With PET-OMat-S (machine-learned potential), we obtain for W2V4C5Si [P3m1] an elastic constant C44 of 137.4 GPa, a Poisson's ratio (Hill average) of 0.272, a longitudinal speed of sound in a polycrystal of 7.422 km/s, a transverse speed of sound in a polycrystal of 4.151 km/s and an elastic Debye temperature of 630.1 K. With SevenNet-l3i5 (machine-learned potential), we obtain for CaPtN [No. 131] an elastic constant C44 of 27.45 GPa, a Poisson's ratio (Hill average) of 0.311, a longitudinal speed of sound in a polycrystal of 4.254 km/s, a transverse speed of sound in a polycrystal of 2.227 km/s and an elastic Debye temperature of 288.8 K. Calculations on CdHgZn2S4 [No. 111] with PET-OMat-S+D3(BJ) (machine-learned potential) yield an elastic constant C44 of 32.69 GPa, a Poisson's ratio (Hill average) of 0.344, a longitudinal speed of sound in a polycrystal of 4.264 km/s, a transverse speed of sound in a polycrystal of 2.081 km/s and an elastic Debye temperature of 247.2 K. Calculations on SrCaZnN2 [I4mm] with SevenNet-l3i5 (machine-learned potential) yield an elastic constant C44 of 21.87 GPa, a Poisson's ratio (Hill average) of 0.295, a longitudinal speed of sound in a polycrystal of 5.131 km/s, a transverse speed of sound in a polycrystal of 2.768 km/s and an elastic Debye temperature of 351.2 K.